Simulation summary

Calculations on the reaction [C4H9S]* + MoO2Cl2 → Cl* + [C4H9S]MoO2Cl at a full inhibitor layer of butanethiol (bound by BuSH → C4H9S* + ½ H2; 7.0 per nm²), less one molecule per cell, on Rh (111), bare (surface cell area 0.99 nm²) with rev-vdW-DF2//r²SCAN+rVV10 (remark: not checked against measurements; from a constrained structure, not a true saddle; its electronic state is in doubt; r2SCAN+rVV10's magnetism here may be an artefact; the reference layer relaxed to a lower form; the top may be a constrained point on the way into the layer) yield an energy of the transition state with respect to the separated reactants of 1.25 eV.